Zr-doped InAs (F-43m, 5.6×10²⁰ cm⁻³, 3.12% of In sites substituted), periodic array of neutral dopants, at the undoped r2SCAN+rVV10 lattice, site symmetry 222, no spin-orbit coupling by LAK on r²SCAN geometries (remark: not checked against measurements; another form is close in energy, and other methods may prefer it; dopant states pin the Fermi level, so the carrier count is an estimate) -> Fermi energy measured from the bottom of the conduction band for rigid filling of the undoped host bands with as many electrons 0.354 eV, density of states at EF with the host bands unperturbed and EF shifted to give the same electron concentration 1e+20 per eV per cm³
cubic ZnS (F-43m) doped with I on 6.25% of the S sites (1.6×10²¹ cm⁻³), periodic array of neutral dopants, at the undoped r2SCAN lattice, no spin-orbit coupling by TASK on r²SCAN geometries (remark: not checked against measurements) -> Fermi energy measured from the bottom of the conduction band for rigid filling of the undoped host bands with as many electrons 0.969 eV, density of states at EF with the host bands unperturbed and EF shifted to give the same electron concentration 9.6e+21 per eV per cm³
MgZnO2 (Pmc2₁) with 6.25% Ga substitution for Mg (1.3×10²¹ cm⁻³), ordered alloy, periodic array of neutral dopants, at the undoped r2SCAN lattice, no spin-orbit coupling by r2SCAN (remark: not checked against measurements) -> Fermi level position above the CBM (pristine host, same electron density, compensating jellium) 1.101 eV
Sn-doped GaSb (F-43m, 5.5×10²⁰ cm⁻³, 3.12% of Ga sites substituted), periodic array of neutral dopants, at the undoped r2SCAN+rVV10 lattice, no spin-orbit coupling by LAK on r²SCAN geometries (remark: not checked against measurements) -> Fermi energy measured from the bottom of the conduction band for rigid filling of the undoped host bands with as many electrons 0.464 eV, density of states at EF with the host bands unperturbed and EF shifted to give the same electron concentration 3.2e+21 per eV per cm³